Crystal, System, Method, Remark, "Coverage-induced shift of the proposed path's energy maximum (vs. clean surface, gas-phase reference) [eV]"
elementary step N₂O* → N₂* + O* on EtCp-covered Ir(111) (1.9 EtCp nm⁻²), 1.61 nm² cell, r2SCAN+rVV10//rev-vdW-DF2, the same calculation in rev-vdW-DF2 missed its lab check on clean surfaces' barriers; no saddle was found on the path; the clean surface's cell may differ in width, -0.35
"Co(CO)₄* → Co(CO)₃* + CO* over CoSi(100) terminated by Co and Si, CH₃ precoverage 5.1 nm⁻²", 1.17 nm² cell, r2SCAN+rVV10//rev-vdW-DF2, "the same calculation in rev-vdW-DF2 missed its lab check on clean surfaces' barriers; the barrier may be too low, as DFT didn't follow the whole path; no saddle was found on the path; the slab's lower magnetic state isn't used; the clean surface's value is doubtful; the top lies below the separated reactants or products", 0.83